{"formula": "a-In–Ga–Zn–O with cation ratio In:Ga:Zn = 2:3:1", "case": "O atom (bonded to 1 In, 1 Ga and 1 Zn at 1.82 to 2.08 Å), quenched sample no. 8, free of defects", "xc": "r2SCAN with semicore states", "remark": "such values missed their lab check; a learned potential made the glass", "¹⁷O C_Q [MHz]": 5.47}
{"formula": "α-cristobalite SiO2(101) slab bearing 4.9 single silanols (≡Si-OH) per square nanometer of surface", "case": "band of the symmetric N-C stretch of CH3 bonded to N (one mode per cell) at the reacting site after the step O-H* + SiMe2(NMe2)2 → O-SiMe2(NMe2)* + HNMe2, 1.6 nm² surface cell", "xc": "r2SCAN+rVV10", "remark": "such values missed their lab check in r2SCAN+rVV10; the product may have lower forms", "wave number (harmonic) [1/cm]": 952}
{"formula": "theta-aluminium oxide", "case": "Si_Al-Si_Al associate, charge state -2, Cs symmetry", "xc": "DFT (r2SCAN)", "mean Si–O distance over 3 neighbors of the defect Si with the shorter nearest-O distance [angstrom]": 1.662, "⟨d(Si–O)⟩ (3 neighbors, defect Si with the larger minimum Si–O distance) [angstrom]": 1.754, "total magnetic moment (spin contribution) [μB]": 0}
{"formula": "zinc-blende ZnS(110) with 1 ML of H2S (one per surface Zn), one-third dissociated into SH and H", "case": "band of the rock of SH2 bonded to Zn (mixed with the wag of SH2 bonded to Zn; 2 modes per cell) at the reacting site after the step S-H* + SiMe3(NMe2) → S-SiMe3* + HNMe2, 1.2 nm² surface cell", "xc": "r2SCAN+rVV10", "remark": "the product may have lower forms", "intensity-weighted mean harmonic frequency [1/cm]": 627, "harmonic frequency with H replaced by D [1/cm]": 448}
{"formula": "β-trisilicon tetranitride", "case": "Al_Si-H_i associate, N↑ − N↓ equivalent to 0 μB at q = 0 and 1 μB at q = -1, higher-lying local minimum at q = -1", "xc": "DD-r2SCAN", "remark": "one charge is never the lowest (negative U)", "acceptor level (0/-1) above E_v [eV]": 6.29, "acceptor level (0/-1) below E_c [eV]": 0.66}
{"formula": "clean Ru(10-10) surface after uptake of 2.2 S atoms/nm²", "case": "reaction 1/2 S2(g) → S(surface), 0.92 nm² supercell", "xc": "RPBE//r2SCAN+rVV10", "remark": "r2SCAN+rVV10 missed its lab check; r2SCAN+rVV10's magnetism here may be an artefact", "coverage-averaged reaction energy, 0 → this coverage [eV]": -3.01, "mean ΔE_rxn from 1.1 nm⁻² up to this coverage [eV]": -3.00}
{"formula": "o-hafnium dioxide", "sg": "Pca2_1", "case": "Si_Hf-Y_Hf associate, charge 0, spin 1/2, about C1 symmetry, nucleus: Y with 8 O at 2.21 to 2.81 Å, part of the defect, 4.44 Å from the atom with the most spin", "xc": "PBEsol on HSE06 geometries", "remark": "a lower, rearranged state exists; the electron may be partly the host's own; the isotropic part lacks core polarization", "isotropic part of the ⁸⁹Y hyperfine tensor [MHz]": 0.16, "anisotropic ⁸⁹Y hyperfine parameter b (A∥ = a + 2b) [MHz]": 0.03}
{"formula": "H abstraction from HCOOH* forming HCOO* and H* on Ir(211) functionalized with 1.6 acac per nm²", "case": "1.82 nm² cell, acac: acetylacetonate", "xc": "harmonic transition-state theory on rev-vdW-DF2", "remark": "this method missed its lab check on clean surfaces' barriers; the layer has a lower arrangement that the search missed; counts from the reactant's rearranged layer; the top may be too high, as its layer is in a higher form than the reactant's; the search may have missed a lower arrangement of the layer; any barrier to entering the layer is left out", "log10(reaction probability per collision from the gas) at 300 °C, site blocking by the layer ignored": 0.0}
{"formula": "SiH2I2* on acac-precovered NiSi(111) (mixed Ni–Si termination, 1.9 acac ligands/nm²)", "case": "1.54 nm² cell, acac: acetylacetonate", "xc": "r2SCAN+rVV10//rev-vdW-DF2", "remark": "the same calculation in rev-vdW-DF2 missed its lab check on clean surfaces", "adsorption energy E_ads (negative = bound) [eV]": -0.67}
{"formula": "GaAs (gallium(III) arsenide)", "case": "C_As-Se_As associate, charge state 0", "xc": "DFT (r2SCAN)", "q_Bader(Ga) for one atom 1.3 Å from the defect center [e]": 0.85, "q_Bader(Ga) averaged over 2 atoms 2.8 Å from the defect center [e]": 0.82, "q_Bader(Ga) averaged over 2 atoms 3.3 Å from the defect center [e]": 0.71, "q_Bader(As) averaged over 2 atoms 3.4 Å from the defect center [e]": -0.67, "q_Bader(Ga) for one atom 3.8 Å from the defect center [e]": 0.81, "q_Bader(Ga) for one atom 4.3 Å from the defect center [e]": 0.71}
{"formula": "wurtzite GaN", "sg": "P63mc", "case": "B on Ga's site next to interstitial N, charge +1, Cs symmetry, local vibrational mode: the 6th highest of 8, in a phonon gap", "xc": "DFT (r2SCAN)", "remark": "its lab check passed, but had no case like this", "wave number within the harmonic approximation [1/cm]": 458, "localised-mode wavenumber in the harmonic approximation for ¹⁵N rather than ¹⁴N on the defect's N site [1/cm]": 457, "harmonic local-mode frequency with boron-10 substituted for the defect's boron-11 atom [1/cm]": 461}
{"formula": "4H-carborundum", "case": "Au_i defect, 4H polytype, charge +1, on the Si site with 4 C at 1.89 to 1.90 Å, atom: Si with 4 C at 1.83 to 1.95 Å, 1 Au at 2.27 Å and 5 Si at 2.41 to 2.56 Å, part of the defect", "xc": "HSE06 ΔSCF on r2SCAN geometries", "remark": "such values missed their lab check; the frozen core may make Si's shifts 10 to 20% too large", "Si 2p binding energy minus its site-averaged value in the defect-free lattice [eV]": 1.86}
{"formula": "Al(CH3)3 on I/Mo(110) at an I precoverage of 5.3 atoms/nm²", "case": "supercell area of 1.12 nm²", "xc": "optB88-vdW//rev-vdW-DF2", "remark": "the same calculation in rev-vdW-DF2 missed its lab check on clean surfaces", "adsorption energy E_ads (negative = bound) [eV]": -0.61}
{"formula": "a-In–Ga–Zn–O with cation ratio In:Ga:Zn = 1:1:2", "case": "O atom (neighbours Ga at 1.93 Å (which has 3 O), Zn at 1.96 Å (4 O), In at 2.13 Å (5 O), Zn at 2.25 Å (5 O); 3.06 Å from the defect) at an O vacancy (charge 0; the missing O was bonded to 2 Ga and 1 Zn; nearest metals Ga at 1.5 Å, Ga at 1.7 Å, Zn at 2.0 Å, Zn at 3.5 Å and Ga at 3.6 Å)", "xc": "DFT (r2SCAN)", "remark": "not checked against measurements; a learned potential made the glass; with the core hole its sign may differ", "initial-state O 1s core-level shift (CLS) from the mean O binding energy in the defect-free film [eV]": 0.05, "defect-induced initial-state shift in the O 1s binding energy of the same atom [eV]": -0.18}
{"formula": "C", "sg": "Fd-3m", "case": "vacancy of C next to a vacancy of C, net spin 1 μB at charge +1 and 2 μB at charge 0", "xc": "hybrid DFT (HSE06)", "remark": "the spin is unsure; such barriers missed their lab check, and real ones can be far lower", "Marcus barrier for valence-band hole capture by the 0 charge state [eV]": 1.81}
{"formula": "bare monoclinic ZrO2(-111)", "case": "surface Zr atom (bonded to 6 O, and to C of the adsorbate; 1.4 Å below the adsorbate-free surface's top heavy atom) beside intact adsorbed GaMe3, coverage 0.75 per nm²", "xc": "r2SCAN+rVV10", "smallest bonded Zr–O distance [angstrom]": 2.05, "largest bond length d(Zr–O) [angstrom]": 2.19, "length of the Zr-C bond to the adsorbed species [angstrom]": 2.90}
{"formula": "non-crystalline Ga-Zn oxide of metal composition Ga:Zn = 1:2", "case": "O atom (bonded to 1 Ga and 3 Zn at 1.87 to 2.06 Å), quenched sample no. 4, free of defects", "xc": "r2SCAN with semicore states", "remark": "such values missed their lab check; a learned potential made the glass", "¹⁷O C_Q [MHz]": -2.33}
{"formula": "O_C + H near the SiO2/4H-SiC interface on the (11-20) face", "case": "site 2.5 Å into 4H-SiC from slab interface 1", "xc": "DFT (r2SCAN)", "remark": "one site in one model; not checked against measurements", "passivation energy E_pass vs. H2 molecules at E_F = E_v + E_g/2 of 4H-SiC (exothermic if negative) [eV]": -0.45}
{"formula": "substitutional Fe on the Zr site in freestanding 1T-ZrS2 monolayer", "xc": "r2SCAN+rVV10", "remark": "one charge is never the lowest in HSE06 (negative U); such values missed their lab check", "donor level (+1/0) above E_v [eV]": 0.14, "donor level (+1/0) below E_c [eV]": 1.39, "charge-state transition energy E(+1/0) on the absolute vacuum scale [eV]": -6.66, "acceptor level (0/-1) above E_v [eV]": 0.57, "acceptor level (0/-1) below E_c [eV]": 0.96, "charge-state transition energy E(0/-1) on the absolute vacuum scale [eV]": -6.23}
{"formula": "a single S adatom on Cu(100)", "xc": "r2SCAN+rVV10", "remark": "this method missed its lab check on barriers", "adatom migration barrier for hopping in the most favourable direction [eV]": 0.961}
{"formula": "the reaction AlH3(N(CH3)3)* → AlH3* + N(CH3)3* on Al/Ni-terminated NiAl(110) precovered with 2.1 PF3 per nm²", "case": "0.94 nm² cell", "xc": "RPBE//rev-vdW-DF2", "remark": "only an estimate, as no saddle converged; the clean surface's value is doubtful", "ΔE_a,app (covered − clean), with gas-phase reference states [eV]": 0.09}
{"formula": "bare Rh(111)", "case": "C atom (bonded to H, 2 C and Hf, and to Rh of the surface) of intact adsorbed HfCp(NMe2)3, coverage 1.01 per nm²", "xc": "RPBE ΔSCF on r2SCAN+rVV10 geometries", "remark": "its lab check passed, but had no case like this; partly dissociated, with a bond stretched by over 18%", "C 1s core-level binding energy (CLBE, Fermi-level reference, aligned to one measured peak) [eV]": 284.53}
{"formula": "cubic yttrium(III) oxide", "case": "N_O-N_O associate, charge +3, C1 symmetry, local vibrational mode: the only one, mainly a stretch of N-N", "xc": "DFT (r2SCAN)", "mode kinetic energy fraction on the second of the defect's two N atoms": 0.50, "kinetic energy distribution (KED) fraction for one of the two N atoms in the defect": 0.50, "vibration angle from a ⟨110⟩ direction for the other defect N atom [degrees]": 10}
{"formula": "post-reaction adduct of the vapor-phase protonolysis WCl6 + (CH3)3CNH2 → W((CH3)3CNH)Cl5 + HCl", "case": "in the singlet electronic state", "xc": "PBE0-D3(BJ)//ωB97X-D3(BJ)", "remark": "not checked against measurements", "ΔH(298 K) relative to separated reactants [kJ mol⁻¹]": 24.2}